Calculated properties

thermal ALD of Ru on Ru(0001) from Ru(cymene)(tmm), then O3, then H2, doses: 10 Pa for 2 s then 100 Pa for 10 s then 100 Pa for 10 s, with 5 s purges, cymene: p-cymene, tmm: trimethylenemethane by a mean-field microkinetic model on RPBE//rev-vdW-DF2 (worse than guessing on published processes) (remark: this model missed its lab check; the model has no sink for the precursor's carbon, so any that stays limits growth; no growth of Ru; that may be false, as this functional puts deposition too far uphill) -> net number of Ru atoms deposited per unit area per cycle at 200 °C 0.00 atoms/nm², net number of Ru atoms deposited per unit area per cycle at 300 °C 0.00 atoms/nm²